DFT results

baddeleyite (zirconium(IV) oxide), Os substituting for Zr, charge -2, atom: O with 3 Zr at 2.07 to 2.13 Å, 2.9 Å from the defect
functional: r²SCAN ΔSCF
remark: such values missed their lab check
ΔEB(O 1s) relative to the same site in the perfect lattice: -0.97 eV
O 1s core-level shift with respect to the site-averaged pristine bulk value: -0.74 eV
O 1s BE shift due to initial-state effects, relative to the same lattice site in the pristine bulk: -0.90 eV
final-state term of the O 1s CLS (referenced to the equivalent site in the defect-free bulk): -0.07 eV

a-In-Zn-O (cation ratio In:Zn = 1:3), O atom (neighbours Zn at 1.92 Å (which has 4 O), Zn at 1.98 Å (4 O), Zn at 2.04 Å (4 O), Zn at 2.14 Å (4 O); 2.38 Å from the defect) at an O vacancy holding two H (charge 0; as two H on metals; the missing O was bonded to 4 Zn; nearest metals Zn at 1.7 Å, Zn at 2.0 Å, Zn at 2.5 Å, Zn at 3.1 Å and Zn at 3.4 Å)
functional: LAK ΔSCF on r²SCAN geometries
remark: not checked against measurements; a learned potential made the glass; includes a lasting rearrangement of the glass
EB(O 1s) − ⟨EB(O 1s, defect-free film)⟩: -0.35 eV